We ran LAK with a full core hole on r2SCAN geometries on an O atom (neighbours In at 2.10 Å (which has 5 O), In at 2.26 Å (6 O), In at 2.27 Å (6 O), In at 2.35 Å (6 O)) in a-In2O3 (undefected host, quenched structure no. 7, broadening width 1 eV, energies corrected to reproduce the experimental peak in ZnO) (remark: such values missed their lab check; a learned potential made the glass) and found that its onset energy of the oxygen K-edge NEXAFS spectrum at the 0.25 Mb level is 531.31 eV, its spectral centroid Ec of the oxygen K-edge absorption in the range 528 to 548 eV is 538.03 eV, its O K-edge XAS peak position (1st of 2 peaks) is 533.1 eV and its O K-edge photoabsorption peak location (no. 2 of 2) is 538.5 eV.